DFT results

At the r2SCAN meta-GGA level, Au8Zn3In2 in Cmmm shows an Au 5d projected DOS at the Fermi level (states/eV per Au atom) of 0.11, a Zn 3d projected DOS at the Fermi level (states/eV per Zn atom) of 0.006, an In 5s projected DOS at the Fermi level (states/eV per In atom) of 0.13 and an In 5p projected DOS at the Fermi level (states/eV per In atom) of 0.53.
According to r2SCAN meta-GGA, AlIr3Sc2 in Cmmm, orthorhombic has an interband contribution to ε2 at 3 eV of 9.7 and an interband contribution to ε2 at 5 eV of 15.